Simulation summary

DFT (PBEsol) gives tungsten incorporated on the hafnium sublattice (WHf) in Ta5HfC6 [P-3m1] (1 of 4 replaced) (remark: doubtful) an energy of substitution of 2.39 eV.